Simulation summary

reaction [ReO3(OH)(H2O)] + H3PO4 ⇌ [ReO3(H2PO4)(H2O)2] in aqueous solution, ligand, in any protonation state: phosphate by PBE0-D3(BJ)/SMD//B3LYP-D4 with 12 explicit outer waters (remark: not checked against measurements, and ωB97M-V/SMD's mean absolute error on binding constants is 2.5 log units; a species may have a lower form) -> logarithmic equilibrium constant log K at 25 °C -1.5